Computed values

## In4Se2S3 (C2/m, #12)
r2SCAN+rVV10 results
cell volume per atom: 23.1 Å^3/atom

## LaGeTaO6 (P312)
DFT-HSE06 results
theoretical Eg: 5.11 eV